First-principles data

HfO4Zr (P-4m2), +1.6% biaxial strain in the (001) plane
functional: SevenNet-0+D3(BJ) (machine-learned potential)
energy relative to the unstrained cell: 9.524 meV/atom
mean in-plane stress, positive in tension: 8.420 GPa

AlInN2 (P3m1), +1.5% uniaxial strain along [0001]
functional: PBE
energy relative to the unstrained cell: 2.485 meV/atom
uniaxial stress, positive in tension: 3.960 GPa

NiPdSi2 (Pmn21), -3% uniaxial strain along [010]
functional: PBE
remark: doubtful
energy relative to the unstrained cell: 7.616 meV/atom

InBN2 (P-4m2), +1.5% uniaxial strain along [110], other dimensions held
functional: PBE
energy relative to the unstrained cell: 2.061 meV/atom
uniaxial stress, positive in tension: 4.372 GPa

Ti3MoSi4 (Pmmm), -2.25% biaxial strain in the (010) plane
functional: PET-OMat-S (machine-learned potential)
energy relative to the unstrained cell: 14.79 meV/atom
mean in-plane stress, positive in tension: -7.474 GPa

C3Ta2Zr (C2/m), +1.5% biaxial strain in the (001) plane
functional: MACE-MPA-0 (machine-learned potential)
energy relative to the unstrained cell: 10.71 meV/atom
mean in-plane stress, positive in tension: 9.569 GPa

GeSi5 (C2/m), -1% uniaxial strain along [001]
functional: PBEsol
energy relative to the unstrained cell: 1.257 meV/atom
uniaxial stress, positive in tension: -1.953 GPa

MoS3SeW (Cm), -3% biaxial strain in the (100) plane
functional: PET-MAD-S 1.6+D3(BJ) (machine-learned potential)
energy relative to the unstrained cell: 29.09 meV/atom
mean in-plane stress, positive in tension: -8.505 GPa